r²SCAN+rVV10 gives the etch step (*N)2SiF2 + HF(g) → (*N)SiF3 + *NH (HF breaking the Si-N back bond; once the site has reacted with 1 HF) on amorphous Si3N4 with 4.3 F and 4.3 NH per nm² (at the Si that starts bonded to F at 1.58, F at 1.58, N at 1.72 and N at 1.74 Å, whose 1.72 Å bond breaks, 1.16 nm² cell) (remark: one patch of a glass that a learned potential made; one site of one small amorphous model; the surface is metastable, as it has a lower form) a Hirshfeld atomic charge q(Si) of the reacting atom at the TS of 0.55 e, a Hirshfeld atomic charge q(F) of the reacting atom at the TS of -0.21 e and a Hirshfeld atomic charge q(H) of the reacting atom at the TS of 0.10 e.

r²SCAN+rVV10 gives the etch step (*NH)2(*O)SiF + HF(g) → (*NH)2SiF2 + *OH (HF breaking the Si-O back bond) on amorphous Si2N2O surface with 1.7 NH2/nm², 3.4 OH/nm² and 3.4 NH/nm² (reactant geometry at the Si center: r(Si-F) = 1.59 Å, r(Si-O) = 1.64 Å, r(Si-N) = 1.69, 1.71 Å, the 1.64 Å bond dissociates, in-plane cell area 1.18 nm²) (remark: one patch of a glass that a learned potential made; one site of one small amorphous model; the surface is metastable, as it has a lower form) a Hirshfeld atomic charge q(Si) of the reacting atom at the TS of 0.53 e, a Hirshfeld atomic charge q(F) of the reacting atom at the TS of -0.22 e and a Hirshfeld atomic charge q(H) of the reacting atom at the TS of 0.13 e.